Simulation summary

## Nb3Si2 (space group P4/mbm)
rev-vdW-DF2 results
ω_max (no LO–TO splitting): 456 1/cm
zero-point energy: 0.045 eV atom⁻¹
molar vibrational entropy at 298 K (per mole of formula units): 126.3 J/(mol K)

## Cr23C6-type B6Ni23
rev-vdW-DF2 results
ω_max (no LO–TO splitting): 561 1/cm
zero-point energy: 0.049 eV atom⁻¹
molar vibrational entropy at 298 K (per mole of formula units): 704.2 J/(mol K)

## MoSi2-type Ti2Zn
rev-vdW-DF2 results
ω_max (no LO–TO splitting): 292 1/cm
zero-point energy: 0.033 eV atom⁻¹
molar vibrational entropy at 298 K (per mole of formula units): 96.2 J/(mol K)

## BPt2 (space group P63/mmc)
rev-vdW-DF2 results
ω_max (no LO–TO splitting): 545 1/cm
zero-point energy: 0.041 eV atom⁻¹
molar vibrational entropy at 298 K (per mole of formula units): 102.1 J/(mol K)